Simulation summary

compound	space group	system	theory	remark	formation energy E_f [eV]
W2Ru3Co3	P-6m2	neutral tungsten on the cobalt site (W_Co), 24-atom cell, from the pure elements	mBEEF	doubtful: it includes the strain energy of another functional's geometry	0.58
In2Ga5P2As5	Cm	neutral In vacancy (next to 1 As and 3 P), 42-atom cell, from the pure elements	WC	doubtful: it includes the strain energy of another functional's geometry	3.81
Zr5TaZn4	P4/mmm	neutral tantalum on the zinc site (Ta_Zn) (next to 6 Zn and 8 Zr), 40-atom cell, from the pure elements	r2SCAN+D3(BJ)-ATM	doubtful: it includes the strain energy of another functional's geometry	0.97
lutetium trifluoride (LuF3)	Pm-3m	neutral hydrogen at an interstitial site (H_i), 32-atom cell, Lu-rich	PET-OMat-S+D3(BJ) (machine-learned potential)	-	2.12
ZrCo5	F-43m	neutral cobalt on the zirconium site (Co_Zr), 24-atom cell, Co-rich	GAM	-	1.27
NaSrCuF6	P312	neutral fluorine vacancy (V_F), 27-atom cell, from the pure elements	PBEsol	-	2.13
W3Ge	Pm-3n	neutral hydrogen at an interstitial site (H_i), 32-atom cell, W-rich	r2SCAN	-	1.36
Nb2CuSn	P4/mmm	neutral niobium vacancy (V_Nb), 32-atom cell, from the pure elements	r2SCAN+SOC	doubtful: it includes the strain energy of another functional's geometry	1.39
CrTiTaC3	Cm	neutral tantalum vacancy (V_Ta) (site 1 of 2), 24-atom cell, from the pure elements	LDA	doubtful: it includes the strain energy of another functional's geometry	6.02
InGa2P3	P2	neutral oxygen at an interstitial site (O_i), 24-atom cell, from the pure elements	LDA	doubtful: it includes the strain energy of another functional's geometry	-1.81
BaFeO6I	P312	neutral barium self-interstitial (Ba_i), 27-atom cell, from the pure elements	r2SCAN+rVV10	not the ground state	-2.43
Y5InAl2	Fmmm	neutral yttrium vacancy (V_Y) (9-fold site), 32-atom cell, from the pure elements	LDA	doubtful: it includes the strain energy of another functional's geometry	2.60